Simulation summary

* wurtzite ZnO (P63mc), Ag on Zn's site next to N on O's site, charge +1, spin 1/2, about Cs symmetry, nucleus: Zn with 4 O at 1.92 to 2.10 Å, 2.83 Å from the atom with the most spin, mean of 2 alike: HSE06 hybrid DFT (remark: this charge is never the stable one; the ground state is unsure; the isotropic part lacks core polarization) isotropic part of the zinc-67 hyperfine coupling 9.73 MHz, ⁶⁷Zn dipolar hyperfine coupling T (A∥ = a_iso + 2T) 2.04 MHz
* α-Al2O3 (R-3c), C on O's site next to Zn on Al's site, charge -1, spin 1, about C1 symmetry, nucleus: Zn with 4 O at 1.95 to 2.16 Å and 1 C at 2.14 Å, part of the defect, 2.14 Å from the atom with the most spin: HSE06 hybrid DFT (remark: the isotropic part lacks core polarization) isotropic part of the zinc-67 hyperfine coupling 29.9 MHz, ⁶⁷Zn dipolar hyperfine coupling T (A∥ = a_iso + 2T) 5.02 MHz
* InGaZnO4 (indium gallium zinc oxide) (P2/m, #10), W substitutional on Ga, Ga and Zn ordered in rows, charge +1, spin 1, about Cs symmetry, nucleus: Zn with 4 O at 1.95 to 2.03 Å, 3.24 Å from the atom with the most spin, mean of 2 alike: r²SCAN on HSE06 geometries (remark: the isotropic part lacks core polarization) isotropic part of the zinc-67 hyperfine coupling 8.63 MHz, ⁶⁷Zn dipolar hyperfine coupling T (A∥ = a_iso + 2T) 0.16 MHz
* bixbyite diindium trioxide (Ia-3, #206), Hf–Zn defect pair (Hf_In–Zn_In), charge +1, spin 1/2, on the In site with 6 O at a mean 2.19 Å and the In site with 6 O at a mean 2.19 Å, about C1 symmetry, nucleus: Zn with 6 O at 2.06 to 2.31 Å, part of the defect, 2.08 Å from the atom with the most spin: DD-PBE0 on HSE06 geometries (remark: a lower, rearranged state exists; the isotropic part lacks core polarization) isotropic part of the zinc-67 hyperfine coupling -54.3 MHz, ⁶⁷Zn dipolar hyperfine coupling T (A∥ = a_iso + 2T) -3.84 MHz